## bare m-ZrO2(-111) surface, B atom (bonded to 3 Cl, and to O of the surface) of intact adsorbed BCl3, adsorption density 0.75 nm⁻²
r2SCAN+rVV10 results
minimum bond distance r_min(B–Cl): 1.80 angstrom
maximum bond distance r_max(B–Cl): 2.01 angstrom
r(B_ads–O_surf): 1.37 angstrom
Δz above the uppermost heavy atom of the adsorbate-free surface: 1.3 angstrom